{"compound": "orthorhombic SiGe2N4", "space_group": "Imma", "method": "PET-OMat-S+D3(BJ) (machine-learned potential)", "mixing energy relative to Si3N4 and Ge3N4 in the Fd-3m structure [meV per atom]": -6.728}
{"compound": "MoSeTe", "system": "sheet", "method": "DFT (r2SCAN)", "remark": "doubtful", "ionisation energy [eV]": 5.31}
{"compound": "hexagonal ordered In0.5Ga0.5S", "space_group": "P6_3mc", "system": "ultrathin sheet, 1L", "method": "PBE+D3(BJ)", "calculated VBM–CBM gap [eV]": 1.99}
{"compound": "ThCr2Si2-type LaPd2As2", "system": "Cu_Pd, 1 out of 10", "method": "DFT (PBEsol)", "average DOS within approximately ±0.4 eV of the Fermi level [states/eV per atom]": 0.349}
{"compound": "HfZrNbN3", "space_group": "I4mm", "system": "(110) surface, 4.5 Å film", "method": "DFT (PBEsol)", "average DOS within approximately ±0.2 eV of the Fermi level [states/eV per atom]": 0.448}
{"compound": "orthorhombic ordered W0.5Mo0.5C", "space_group": "Pmm2", "method": "WC", "average DOS within approximately ±0.4 eV of the Fermi level [states/eV per atom]": 0.189}
{"compound": "orthorhombic Ta-W compound TaW", "space_group": "Cmmm", "system": "(010)-oriented surface, thickness t = 11.5 Å", "method": "DFT (PBE)", "WF [eV]": 4.76}
{"compound": "AlN (aluminum nitride)", "system": "C_N, 1 out of 18", "method": "PBE+D4", "remark": "doubtful", "total spin magnetic moment of the cell [Bohr magnetons]": 1}